freestanding HfO2 membrane with (001) faces and 6 cation layers, derived from the polar oIII polymorph (Pca2_1), polar c axis, 26 Å² surface cell with 2 H2O adsorbed per face and 1 H⁺ moved from the P+ face to the P− face by r2SCAN+rVV10 (remark: not checked against measurements) -> mean nearest-neighbor cation–anion distance in cation layer 1 from the polarization's positive face 2.128 Å, mean nearest-neighbor cation–anion distance in cation layer 2 from the polarization's positive face 2.132 Å, mean nearest-neighbor cation–anion distance in cation layer 3 from the polarization's positive face 2.131 Å, mean nearest-neighbor cation–anion distance in cation layer 4 from the polarization's positive face 2.131 Å, mean nearest-neighbor cation–anion distance in cation layer 5 from the polarization's positive face 2.131 Å, mean nearest-neighbor cation–anion distance in cation layer 6 from the polarization's positive face 2.128 Å
freestanding Hf0.5Zr0.5O2 membrane with (111) faces and 5 cation layers, derived from the polar oIII polymorph (Pca2_1), clean slab, biaxial strain of +1.5%, polar axis along c, alternating Hf/Zr layers by r2SCAN+rVV10 (remark: not checked against measurements) -> mean nearest-neighbor cation–anion distance in cation layer 1 from the polarization's positive face 2.108 Å, mean nearest-neighbor cation–anion distance in cation layer 2 from the polarization's positive face 2.135 Å, mean nearest-neighbor cation–anion distance in cation layer 3 from the polarization's positive face 2.135 Å, mean nearest-neighbor cation–anion distance in cation layer 4 from the polarization's positive face 2.139 Å, mean nearest-neighbor cation–anion distance in cation layer 5 from the polarization's positive face 2.124 Å
freestanding ZrO2 membrane with (101) faces and 8 cation layers, derived from the polar oIII polymorph (Pca2_1), polar c axis, 1 O replaced by 2 F apiece on each surface per 37 Å² cell, faces labeled by the as-cut polarization by r2SCAN+rVV10 (remark: not checked against measurements; the film left that phase as it relaxed, and what it became depends on the search) -> mean nearest-neighbor cation–anion distance in cation layer 1 from the polarization's positive face 2.087 Å, mean nearest-neighbor cation–anion distance in cation layer 2 from the polarization's positive face 2.136 Å, mean nearest-neighbor cation–anion distance in cation layer 3 from the polarization's positive face 2.142 Å, mean nearest-neighbor cation–anion distance in cation layer 4 from the polarization's positive face 2.145 Å, mean nearest-neighbor cation–anion distance in cation layer 5 from the polarization's positive face 2.145 Å, mean nearest-neighbor cation–anion distance in cation layer 6 from the polarization's positive face 2.142 Å
a free-standing (010) film of 6 cation layers cut from brookite (Pbca) TiO2, indexed on a 9.2 × 5.4 × 5.1 Å cell, bare by r2SCAN+rVV10 (remark: not checked against measurements) -> mean cation–anion bond length in cation layer 1 (numbered from the surface, average of the two faces) 1.873 Å, mean cation–anion bond length in cation layer 2 (numbered from the surface, average of the two faces) 1.931 Å, mean cation–anion bond length in cation layer 3 (numbered from the surface, average of the two faces) 1.939 Å
a free-standing (11-20) film of 11 cation layers cut from wurtzite (P63mc) ZnO, bare by r2SCAN+rVV10 (remark: not checked against measurements) -> mean cation–anion bond length in cation layer 1 (numbered from the surface, average of the two faces) 1.890 Å, mean cation–anion bond length in cation layer 2 (numbered from the surface, average of the two faces) 1.967 Å, mean cation–anion bond length in cation layer 3 (numbered from the surface, average of the two faces) 1.972 Å, mean cation–anion bond length in cation layer 4 (numbered from the surface, average of the two faces) 1.970 Å, mean cation–anion bond length in cation layer 5 (numbered from the surface, average of the two faces) 1.969 Å, mean cation–anion bond length in cation layer 6 (numbered from the surface, average of the two faces) 1.970 Å
substrate-free SnO2 film (tetragonal rutile, P42/mnm) with (100) orientation and 6 layers of cations, 2×1 in-plane cell, uptake of 2 HF per face per 30 Å² by r2SCAN+rVV10 (remark: not checked against measurements) -> mean cation–anion bond length in cation layer 1 (numbered from the surface, average of the two faces) 2.043 Å, mean cation–anion bond length in cation layer 2 (numbered from the surface, average of the two faces) 2.061 Å, mean cation–anion bond length in cation layer 3 (numbered from the surface, average of the two faces) 2.060 Å